Simulation summary

1. amorphous HfO2 with 6.7 OH/nm², inhibitor layer of (dimethylamino)dimethyl(3,3,3-trifluoropropyl)silane (bound by SiMe2(C2H4CF3)(NMe2) + H* → SiC5H10F3* + C2H7N), surface cell area 1.19 nm²: r2SCAN+rVV10 (remark: this method missed its lab check on layers' densities and losses; one patch of a glass that a learned potential made) ΔE per molecule added, θ = 0 → 0.8 nm⁻² -1.41 eV
2. bare Ru(10-10), inhibitor layer of butanethiol (bound by BuSH → C4H9S* + ½ H2), 0.92 nm² cell: optB88-vdW//r2SCAN+rVV10 (remark: r2SCAN+rVV10 missed its lab check on layers' densities and losses; its electronic state is in doubt) ΔE per molecule added, θ = 0 → 1.1 nm⁻² -2.61 eV
3. bare cubic TaN(100), distorted, inhibitor layer of trimethoxy(propyl)silane (bound by Si(nPr)(OMe)3 → SiC6H15O3* + ½ H2), surface cell area 1.54 nm²: optB88-vdW//r2SCAN+rVV10 (remark: r2SCAN+rVV10 missed its lab check on layers' densities and losses; its electronic state is in doubt) ΔE per molecule added, θ = 0 → 0.6 nm⁻² -2.70 eV
4. clean Ta(110) surface, inhibitor layer of aniline (bound by aniline → C6H6N* + ½ H2), surface cell area 1.23 nm²: RPBE//r2SCAN+rVV10 (remark: r2SCAN+rVV10 missed its lab check on layers' densities and losses) ΔE per molecule added, θ = 0 → 0.8 nm⁻² -1.72 eV
5. (110)-oriented Mo with a (2×1) superstructure of O in threefold hollows (one O per two surface Mo atoms), inhibitor layer of aniline (bound by aniline → C6H6N* + ½ H2), surface cell area 1.82 nm²: rev-vdW-DF2//r2SCAN+rVV10 (remark: r2SCAN+rVV10 missed its lab check on layers' densities and losses) ΔE per molecule added, θ = 0 → 0.6 nm⁻² -1.21 eV
6. bare TiN(100), inhibitor layer of tris(dimethylamino)(methyl)silane (bound by SiMe(NMe2)3 → SiC7H20N3* + ½ H2), 1.78 nm² cell: optB88-vdW//r2SCAN+rVV10 (remark: r2SCAN+rVV10 missed its lab check on layers' densities and losses; its electronic state is in doubt; this layer may not form) ΔE per molecule added, θ = 0 → 0.6 nm⁻² -0.81 eV
7. clean Cu(100) surface, inhibitor layer of butanethiol (bound by BuSH → C4H9S* + ½ H2), surface cell area 1.01 nm²: r2SCAN+rVV10 (remark: this method missed its lab check on layers' densities and losses) ΔE per molecule added, θ = 0 → 1 nm⁻² -2.09 eV
8. Si0.5Ge0.5(100) surface in which each Si–Ge dimer has OH on Si and H on Ge, with the OH alternating between the two sides of the row, inhibitor layer of aniline (bound by aniline → C6H6N* + H*, opening a bond of the surface), surface cell area 1.22 nm²: ωB97M-V//r2SCAN+rVV10 (remark: r2SCAN+rVV10 missed its lab check on layers' densities and losses; this layer may not form) ΔE per molecule added, θ = 0 → 0.8 nm⁻² -1.08 eV